First-principles data

tetragonal Ti1 V8 in I4/mmm, #139 by r²SCAN → Fermi-level DOS projected onto Ti 3d orbitals (per eV per Ti atom) 0.85, Fermi-level DOS projected onto V 3d orbitals (per eV per V atom) 0.99
triclinic Cl1 Re3 Se4 in P1̄, #2 by r2SCAN+rVV10 → average Bader volume of Re 14.1 Å3, average Bader volume of Se 26.6 Å3, average Bader volume of Cl 29.2 Å3
NiFe3Sn2(PO4)6 in R3 by r2SCAN+U → minimum phosphorus–oxygen bond distance d_min 1.49 Å, minimum iron–oxygen bond distance d_min 1.89 Å, minimum nickel–oxygen bond distance d_min 1.98 Å, minimum tin–oxygen bond distance d_min 2.07 Å
tetragonal Ca5 Cu3 in I4/mcm, #140 by r²SCAN → unscreened plasma frequency 3.18 eV, r.m.s. Fermi speed 4.30 ×10⁵ m/s, ρλ 21.9 ×10⁻¹⁶ Ω m², lowest free-carrier plasma energy 3.00 eV, highest plasma frequency ωp in any direction 3.27 eV, product of bulk resistivity and mean free path (ρ0λ) along the optimal axis 20.6 ×10⁻¹⁶ Ω m²
rhombohedral Ir3 Mg2 Sn2 in R3̄m, #166 by r²SCAN → interband ε2 at 3 eV 8.6, interband ε2 at 5 eV 6.9
hexagonal Al3 Ge2 Ir1 Mg3 in P6̄2m, #189 by r²SCAN → unscreened Drude plasma energy 5.26 eV, smallest eigenvalue of the unscreened plasma frequency tensor 5.04 eV, lowest plasmon energy ħω_pl 16.65 eV, solar absorptance αs (opaque) 46 %, VLT (10 nm film) 21 %, spectral extent of optical hyperbolicity 0.00 eV
orthorhombic Ga2 Hf1 Ir1 in Cmcm, #63 by r²SCAN → magnitude of e²qQ/h at the Ga site 15.8 MHz, maximum gallium nuclear quadrupole resonance (NQR) frequency 7.94 MHz
orthorhombic Co5 Pd1 Ti6 in Immm, #71 by r²SCAN → minimum titanium–cobalt bond distance d_min 2.57 Å, minimum titanium–palladium bond distance d_min 2.66 Å
orthorhombic Na2 O6 Pb1 Te1 in Pnn2, #34 by r²SCAN → minimum tellurium–oxygen bond distance d_min 1.92 Å, minimum lead–oxygen bond distance d_min 2.14 Å, minimum sodium–oxygen bond distance d_min 2.19 Å
monoclinic Ag2 Ba1 F8 Hf1 in P2/m, #10 by r²SCAN → mh* along b 3.2 m₀, mh* (⊥ ab plane) 16 m₀
rhombohedral Ca1 Ga2 O6 Sn1 in R3̄, #148 by r²SCAN → electron effective mass for density of states calculations 0.37 m₀, effective density of states in the conduction band at 300 K 5.6e+18 per cm³, energy offset of the second conduction band from the first 3.62 eV, mh* 4.1 m₀, valence-band density-of-states effective mass 18 m₀, valence-band effective DOS at 300 K 2e+21 per cm³
tetragonal Bi2 Sc1 Ti1 Zr2 in I4mm, #107 by r²SCAN → principal component of the electric field gradient at the scandium site -3.51 ×10²¹ V/m², Sc-site field-gradient asymmetry parameter 0.06, magnitude of e²qQ/h at the Sc site 18.7 MHz, maximum scandium nuclear quadrupole resonance (NQR) frequency 4.00 MHz, principal component of the electric field gradient at the zirconium site -6.73 ×10²¹ V/m², Zr-site field-gradient asymmetry parameter 0.31